{"compound": "Sr5As2P6", "space_group": "C2/m", "system": "at a temperature of 300 K", "method": "r2SCAN+rVV10", "frequency below which phonons contribute 50% of κ_L [1/cm]": 43, "frequency below which phonons contribute 90% of κ_L [1/cm]": 113}